According to r2SCAN with HSE06 band edges, Sm_Ba in BaGeTeO6 (space group P312) (growth conditions giving the lowest defect formation energy) has a defect formation energy at mid-gap of 0.70 eV. According to r2SCAN with HSE06 band edges, W_Sb in RhBa4SbO8 (space group Cmmm) (growth conditions giving the lowest defect formation energy) (remark: further charges may be stable) has a defect formation energy at mid-gap of 0.00 eV. At the r2SCAN+rVV10 with HSE06 band edges level, Mn_Sn in Sr2SnS4 (strontium tin sulfide) (space group Ama2) (growth conditions giving the lowest defect formation energy) (remark: further charges may be stable) shows a defect formation energy at mid-gap of 1.33 eV. At the r2SCAN+rVV10 with HSE06 band edges level, O_F in Te2O3F2 (space group P-1) (Wyckoff 2i, x = 0.18, y = 0.46, z = 0.71, growth conditions giving the defect its lowest formation energy) (remark: further charges may be stable) shows a defect formation energy at mid-gap of 0.44 eV. According to r2SCAN with HSE06 band edges, O_F in ZnAsF5 (space group C2/c) (Wyckoff position 8f (0.22, 0.42, 0.46), at the chemical potential limit most favorable to the defect) has a defect formation energy at mid-gap of 0.10 eV. According to r2SCAN with HSE06 band edges, La_Ba in Ba2In2O5 (barium indium oxide) (space group Ima2) (growth conditions giving the lowest defect formation energy) (remark: further charges may be stable) has a defect formation energy at mid-gap of -0.62 eV. According to r2SCAN with HSE06 band edges, O_F in Na5Hf2F13 (sodium hafnium fluoride) (space group C2/m) (Wyckoff position 2d (0, 0.5, 0.5), growth conditions most favorable for the defect) has a defect formation energy at mid-gap of 1.15 eV. At the r2SCAN with HSE06 band edges level, Rb_i in RbDyO2 (rubidium dysprosium oxide) (space group R-3m) (growth conditions giving the lowest defect formation energy) (remark: further charges may be stable) shows a defect formation energy at mid-gap of 3.54 eV. At the r2SCAN with HSE06 band edges level, Ba on Mg's site in Ba2MgC6O6N6 (space group R-3) (in equilibrium with the phases into which the crystal would decompose) shows a defect formation energy at mid-gap of 0.78 eV. According to r2SCAN with HSE06 band edges, Nb_Hf in ordered Hf0.75Zr0.25O2 (space group P-1) (Wyckoff 2i, x = 0.22, y = 0.21, z = 0.98, growth conditions giving the defect its lowest formation energy) (remark: further charges may be stable) has a defect formation energy at mid-gap of -0.66 eV. According to r2SCAN with HSE06 band edges, Nb_Zr in ordered Zr0.75Ti0.25O2 (space group I-42m) (Wyckoff position 4d (0, 0.5, 0.25), growth conditions most favorable for the defect) (remark: further charges may be stable) has a defect formation energy at mid-gap of -0.93 eV. At the r2SCAN with HSE06 band edges level, Al on Si's site in GeSi3O8 (space group P3221) (site 6c at 0.23 0.5 0.68, in the growth that favours it most) (remark: further charges may be stable) shows a defect formation energy at mid-gap of 0.80 eV. According to r2SCAN with HSE06 band edges, F on O's site in MgO2 (space group Pa-3) (in equilibrium with the phases into which the crystal would decompose) (remark: further charges may be stable) has a defect formation energy at mid-gap of 0.61 eV. According to r2SCAN with HSE06 band edges, Eu_Sr in α-NaFeO2-type HfSrN2 (space group R-3m) (growth conditions giving the lowest defect formation energy) has a defect formation energy at mid-gap of -0.01 eV. At the r2SCAN with HSE06 band edges level, Nb on Ti's site in ilmenite-type ZnTiO3 (space group R-3) (in the growth that favours it most) shows a defect formation energy at mid-gap of -0.87 eV. According to r2SCAN with HSE06 band edges, Co_C in Si2CN4 (space group Aea2) (μ_i fixed by the host's decomposition phases) has a defect formation energy at mid-gap of 4.41 eV. At the r2SCAN with HSE06 band edges level, Cl_O in monoclinic NbAlO4 (Wyckoff 4i, x = 0.37, y = 0, z = 0.81, growth conditions giving the defect its lowest formation energy) (remark: further charges may be stable) shows a defect formation energy at mid-gap of 0.21 eV. According to r2SCAN with HSE06 band edges, Si_V in tetragonal zircon VBiO4 (space group I41/amd) (growth conditions giving the lowest defect formation energy) (remark: further charges may be stable) has a defect formation energy at mid-gap of 0.40 eV. At the r2SCAN with HSE06 band edges level, K_Ba in ordered Ba0.25Sr0.75O (space group Cmmm) (growth conditions giving the lowest defect formation energy) shows a defect formation energy at mid-gap of -0.71 eV. According to r2SCAN with HSE06 band edges, interstitial Ba in Ba4Sb6O19 (space group I23) (in the growth that favours it most) (remark: further charges may be stable) has a defect formation energy at mid-gap of 0.23 eV. According to r2SCAN with HSE06 band edges, Nb on Zr's site in Zr3O3N2 (space group Cmcm) (site 8f at 0 0.14 0.56, in the growth that favours it most) (remark: further charges may be stable) has a defect formation energy at mid-gap of 0.34 eV. At the r2SCAN with HSE06 band edges level, a vanadium-for-magnesium substitution in MgZn2As2O8 (space group P21/c) (growth conditions giving the lowest defect formation energy) (remark: further charges may be stable) shows a defect formation energy at mid-gap of 0.56 eV. According to r2SCAN with HSE06 band edges, O_F in tetragonal LaOF (growth conditions giving the lowest defect formation energy) has a defect formation energy at mid-gap of -0.89 eV. At the r2SCAN with HSE06 band edges level, O_N in Mg3MoN4 (magnesium molybdenum nitride) (space group Pmn21) (4b lattice site, (x, y, z) = (0.23, 0.68, 0.6), host decomposition phases as chemical reservoirs) (remark: further charges may be stable) shows a defect formation energy at mid-gap of 1.12 eV.